Calculations on rutile TiO2 ((101) film clamped to the lattice of IrO2, space group P21/c) with DFT-PBEsol (remark: not checked against measurements) yield a calculated energy gap of 1.88 eV.
With CCSD(T)//ωB97X-D3(BJ), we obtain for the gas-phase ion-pair formation e⁻ + BF3(NHMe2) → BF2(NHMe2)⁺ + F⁻ + e⁻ (remark: not checked against measurements) a thermochemical threshold at 0 K of 8.98 eV.
With r²SCAN+rVV10, we obtain for SiMe3(NHSiMe3) adsorbed on bare θ-TaN(0001), ending in Ta (coverage 1.12 per nm², intact) (remark: the surface is metastable, as it has a lower form; at best metastable, as a reacted form is lower in r2SCAN+rVV10) a net Bader charge of the adsorbate of -0.39 e and a Δφ upon adsorption of -1.98 eV.
With PBE0-D3(BJ)//ωB97X-D3(BJ), we obtain for gaseous SiF2BrI (name: bromodifluoroiodosilane) a vertical IP of 10.23 eV and an adiabatic IP of 10.03 eV.
Calculations on the reaction Mo(cht)(CO)3 → C10H7MoO3* + H* (by C-H scission; Mo(cht)(CO)3 = tricarbonyl(cycloheptatriene)molybdenum) at a full inhibitor layer of (dimethylamino)trimethylsilane (bound by SiMe3(NMe2) → SiC5H14N* + ½ H2; 2.0 per nm²), less one molecule per cell, on W(110) (clean surface) (surface cell area 1.48 nm², p = 10 Pa) with transition-state theory on optB88-vdW//r²SCAN+rVV10 (remark: not checked against measurements; an unconfirmed saddle; other bonds change too; with estimated vibrations) yield an Arrhenius E_a of the reaction from the adsorbed state at 250 °C of 0.87 eV, a log10[k(250 °C)/s⁻¹] for the adsorbed precursor state reacting of 4.7, a log10 of the backward rate constant (s⁻¹) at 250 °C of 4.8 and a base-10 logarithm of the reactive sticking coefficient, 250 °C of 0.0.
With DFT-HSE06, we obtain for the platinum interstitial (Pt_i) in InGaZnO4 (space group P2/m, monoclinic) (cation-ordered structure, lowest-energy configuration along the migration path) (remark: a rival form or path lies close; not checked against measurements) a P_min (q = +2, E_F at VBM), lowest principal value of the elastic dipole tensor P_ij (P > 0 for expansion) of 18.2 eV, an intermediate principal double-force moment of the defect (elastic dipole, positive = expansive), charge +2, Fermi level at the top of the valence band of 24.9 eV and a largest principal value of the elastic dipole tensor in charge state +2 with the Fermi level at the VBM (positive for lattice expansion) of 32.5 eV.
With r²SCAN-D4//ωB97X-D3(BJ), we obtain for the gas-phase ion-pair formation e⁻ + Zr(OEt)2 → Zr(OEt)⁺ + OEt⁻ + e⁻ (remark: not checked against measurements; a ground state's spin is unsure) a thermochemical threshold at 0 K of 9.02 eV.
With PBEsol (partly with r²SCAN force constants) + T-matrix and Boltzmann transport, we obtain for Cl on C's site in C (space group Fd-3m) (charge +1, no free-carrier scattering, 1e20 defects/cm³) (remark: the same calculation in r2SCAN missed its lab check on dopants that give free carriers; from a small supercell, whose images affect the defect strongly; the force constants are rough) a mode-averaged phonon scattering rate at 4 THz due solely to defect-induced mass disorder of 0.19 ns⁻¹, a mode-averaged phonon scattering rate at 6 THz due solely to defect-induced mass disorder of 1.2 ns⁻¹, a mode-averaged phonon scattering rate at 8 THz due solely to defect-induced mass disorder of 5.5 ns⁻¹, a mode-averaged phonon scattering rate at 12 THz due solely to defect-induced mass disorder of 94 ns⁻¹, a mode-averaged phonon scattering rate at 16 THz due solely to defect-induced mass disorder of 120 ns⁻¹ and a mode-averaged phonon scattering rate at 24 THz due solely to defect-induced mass disorder of 67 ns⁻¹.
With ωB97X-D3(BJ), we obtain for gaseous ScCp⁻ (doublet, anion of: (cyclopentadienyl)scandium) a shortest distance from the central scandium atom to a ligand carbon atom of 2.480 Å and a longest center-to-ligand Sc–C distance of 2.560 Å.
Calculations on RuF3⁺ → RuF2⁺ + F (gas phase) with ωB97M-V//ωB97X-D3(BJ) (remark: not checked against measurements; a ground state's spin is unsure) yield a ΔE_diss(0 K) of 2.77 eV.
With scalar-relativistic r²SCAN, we obtain for the helium–lithium neutral-atom pair in isolation (lowest state found, E_int/V_nn, with V_nn the nuclear repulsion energy) (remark: not checked against measurements) a screening function at r = 0.6 Å of 0.157, a screening function at r = 0.7 Å of 0.114, a screening function at r = 0.8 Å of 0.0809, a screening function at r = 0.9 Å of 0.0569, a screening function at r = 1 Å of 0.0400 and a screening function at r = 1.1 Å of 0.0283.
With transition-state theory on rev-vdW-DF2//r²SCAN+rVV10, we obtain for (1,3-cyclohexadiene)(p-cymene)ruthenium adsorbed on a full inhibitor layer of acetic acid (bound by AcOH + OH* → C2H3O2* + H2O; 3.4 per nm²), less one molecule per cell, on amorphous SiO2 with 4.1×10¹⁴ OH/cm² (lateral cell area: 1.45 nm²) (remark: not checked against measurements; one patch of a glass that a learned potential made; the slab has a lower form; with estimated vibrations) an Arrhenius activation energy of molecular desorption at 250 °C of 0.73 eV, a log10(k_des/s⁻¹) for molecular desorption at 150 °C of 10.3, a log10(k_des/s⁻¹) for molecular desorption at 250 °C of 11.9 and a log10(k_des/s⁻¹) for molecular desorption at 350 °C of 13.0.
With DFT-r2SCAN, we obtain for an O atom (bonded to 1 Ga and 2 Zn; 2.95 Å from the defect) at interstitial H (charge -1; as H on metal; nearest metals Zn at 1.6 Å, Zn at 1.6 Å, In at 2.7 Å, Zn at 3.1 Å and Zn at 3.2 Å) in In-Ga-Zn oxide (amorphous, 1:3:6 metal atomic ratio) (remark: not checked against measurements; a learned potential made the glass; usually not the lowest form at this charge; includes a lasting rearrangement of the glass; without the cell's charged background, about 0.2 eV higher per unit of positive charge; with the core hole its sign may differ) an O 1s binding energy shift in the initial-state approximation, relative to the O mean in the pristine film of -0.16 eV and an initial-state chemical shift of the O 1s XPS binding energy from the same atom's defect-free value of -0.21 eV.
With harmonic transition-state theory on optB88-vdW//rev-vdW-DF2, we obtain for the reaction Al(MeCp)I* → Al(MeCp)* + I* on Al/Sc-terminated Al3Sc(111) (remark: the same calculation in rev-vdW-DF2 missed its lab check on barriers; an adsorbate has partly split) a log10(k_f/s⁻¹) at 200 °C of 11.9, a log10(k_f/s⁻¹) at 300 °C of 12.0 and a log10(k_f/s⁻¹) at 400 °C of 12.1.
With PBEsol ΔSCF on r²SCAN+rVV10 geometries, we obtain for a Ru atom (in C14H17Ru; bonded to 10 C) of the adsorbed product of the step Ru(EtCp)2 → C14H17Ru* + H* (Ru(EtCp)2 dissociates at a C-H bond of an ethyl's CH3) on bare Ir(111) slab (surface coverage 0.98 nm⁻²) (remark: not checked against measurements; the product may have lower forms; a charge-transfer final state, so the main line may lie higher; less sure for a transition metal in a compound) a core-level Ru 3d5/2 binding-energy shift (relative to Ru bonded to 10 C in gaseous Ru(EtCp)2, after adding the adsorbate-free surface's work function) of 0.27 eV.
Calculations on the potassium–antimony neutral-atom pair in isolation (lowest-energy electronic solution found, vs. two non-interacting atoms) with scalar-relativistic PBE0 (remark: not checked against measurements) yield an interatomic potential at 0.6 Å of 1005.5 eV, an interatomic potential at 0.7 Å of 595.5 eV, an interatomic potential at 0.8 Å of 372.7 eV, an interatomic potential at 0.9 Å of 245.9 eV, an interatomic potential at 1 Å of 167.4 eV and an interatomic potential at 1.1 Å of 115.4 eV.